Computed values

MACE-MPA-0 (machine-learned potential) predicts that a sheet of ZrSnTe2S2 (remark: doubtful: the cell and its end members may not have kept one structure) has a ΔE_mix vs. isostructural 2D ZrSnTe4 and 2D ZrSnS4 of 44.33 meV per atom.